Computed values

r²SCAN ΔSCF on r²SCAN+rVV10 geometries predicts that a surface As atom (bonded to H and 3 In; 0.3 Å below the adsorbate-free surface's top heavy atom) beside the adsorbed product of the step N2H4 → NHNH2* + H* (N2H4 dissociates at a bond to H) on InAs(110) (clean surface) (coverage 0.64 per nm²) (remark: its lab check passed, but had no case like this; the product may have lower forms) has a core-level As 3d5/2 binding-energy shift (relative to the substrate's own line) of 0.66 eV, an initial-state part of the As 3d5/2 shift (relative to the substrate's own line) of 0.33 eV and a final-state (screening) part of the As 3d5/2 shift (relative to the substrate's own line) of 0.33 eV.
r²SCAN ΔSCF on r²SCAN+rVV10 geometries gives a surface As atom (bonded to Ga and 2 In, and to Si of the adsorbate; 0.4 Å below the adsorbate-free surface's top heavy atom) beside reacted SiH2I2 (split into H2ISi (on As) and I (on In)) on bare In0.5Ga0.5As(110) (coverage 0.69 per nm²) (remark: its lab check passed, but had no case like this; the alloy is an ordered stand-in; other products may be lower) a core-level As 3d5/2 binding-energy shift (relative to the substrate's own line) of 0.52 eV, an initial-state part of the As 3d5/2 shift (relative to the substrate's own line) of 0.29 eV and a final-state (screening) part of the As 3d5/2 shift (relative to the substrate's own line) of 0.23 eV.